Formula; Symmetry; Case; Method; Remark; Result
hexagonal Hf1 Zr1; #187; under biaxial strain of +3% in the (0001) plane; DFT-PBEsol; -; lowest zone-center optical phonon frequency (negative if imaginary) 86.64 cm-1
trigonal Sb4 Se7 Sn1; #164; -; r2SCAN+rVV10; -; K0 38 GPa
hexagonal C2 Ga1 Nb4 Pb1; #187; -; DFT-r2SCAN; -; "reflectance at 589 nm 50.36 %; real part of the complex refractive index at 589 nm 3.580; imaginary refractive index (589 nm) 2.805; real part of the complex refractive index at 193 nm 1.846; imaginary refractive index (193 nm) 2.627"
rhombohedral Ca2 Cu9 Sr1; #166; under biaxial strain of -3% in the (0001) plane; DFT-PBEsol; -; "density of states N(E) averaged over approximately EF ± 0.4 eV 0.439 states/eV per atom; E_strain 11.21 meV atom⁻¹; average in-plane stress (tensile positive) -3.774 GPa"
orthorhombic Co1 Cu1 Ru2 Ti4; #38; -; optB88-vdW; doubtful: it includes the strain energy of another functional's geometry; E_form -0.51 eV atom⁻¹
triclinic C20H12N4NiS8; #2; under an applied pressure of 4 GPa; HSE06+D3(BJ); -; calculated band gap 0.00 eV
Mg2RuH6; Fm-3m; -1% uniaxial strain along [111]; MACE-MPA-0 (machine-learned potential); -; cell volume per atom 8.1 Å^3/atom
Co3Cu5; P4/mmm; -; SCAN+rVV10; -; net magnetization 0.66 μ_B/atom
In3N2As; I-4m2; -; PET-OMAD-S (machine-learned potential); -; "single-crystal elastic constant C44 40.34 GPa; VRH Poisson's ratio 0.361; empirically estimated Vickers hardness 4.422 GPa; polycrystalline longitudinal sound velocity 4.556 km s⁻¹; transverse sound velocity vt of the polycrystalline aggregate 2.127 km s⁻¹; elastic Debye temperature θD 266.6 K"
orthorhombic Ir4 Sc1 Ti2 V2 Y1; #21; under biaxial strain of -1.5% in the (001) plane; DFT-HSE06; -; "density of states N(E) averaged over approximately EF ± 0.2 eV 0.465 states/eV per atom; E_strain 6.536 meV atom⁻¹; average in-plane stress (tensile positive) -4.020 GPa"
La3Cu2Sn4; C2/m; +2% biaxial strain in the (100) plane; DFT-r2SCAN; -; "distance from La to its farthest first-shell neighbor 3.606 Å; ε⊥ (normal to the (100) plane) -1.553 %"
monoclinic In2 Na1 Ni2; #12; -; DFT-r2SCAN; -; elastic Debye temperature θD 234.0 K
tetragonal ScNbO4 (scandium orthoniobate); #88; -; SevenNet-0 (machine-learned potential); -; relative energy E_rel (reference: P-4m2 structure) -99.55 meV atom⁻¹
monoclinic Al1 Ga2 P3; #8; under an applied pressure of 4 GPa; DFT-PBEsol; doubtful; electron effective mass 0.28 m₀
Li2BaSnO4; I-42m; -; rigid-ion Morse (force field); -; cell volume per atom 13.9 Å^3/atom
orthorhombic C2H4S2; #33; applied [010]–[100] shear of +2.25%; DFT (LDA); doubtful: the cell may not be fully relaxed; electron effective mass 2.35 m₀
triclinic C6H14N4O4Se2; #2; -; r2SCAN+D3(BJ); -; "volumetric mass density 1.911 g/cm³; mean nearest-neighbour distance 1.158 Å; lattice constant a 6.010 Å; b 7.457 Å; c 8.504 Å; mean distance between the Se site and its first-shell neighbors 1.867 Å"
BeCd3TeSe3; R3m; -; PBE0-1/3; -; calculated band gap 3.02 eV
PbZrO3; P4mm; on the lattice of PbSnO3; optB86b-vdW; -; hole conductivity effective mass (directional harmonic mean) 0.542 m₀
monoclinic Ba2 Bi1 Sb3 Se8; #8; -; MACE-MPA-0+D3(BJ) (machine-learned potential); without LO-TO splitting; highest Γ-point phonon frequency 217 cm-1
K3Ag2AuAs2; C2/m; -; DFT-r2SCAN; -; hole conductivity effective mass (directional harmonic mean) 0.481 m₀
tetragonal Ba1 Pt1 Si3; #107; under biaxial strain of -1.5% in the (001) plane; PET-OMAD-S (machine-learned potential); -; lowest zone-center optical phonon frequency (negative if imaginary) 116.1 cm-1
rhombohedral F6 Li1 Os1; #148; -; SevenNet-0 (machine-learned potential); -; E_form -2.08 eV atom⁻¹
orthorhombic Ge1 Hg2 Pb3 Te6; #65; -; DFT-r2SCAN; -; "volumetric mass density 8.201 g/cm³; mean nearest-neighbour distance 3.075 Å; lattice constant a 6.326 Å; b 18.78 Å; c 6.343 Å; avg. NN distance at the Ge site (6 neighbors) 3.099 Å"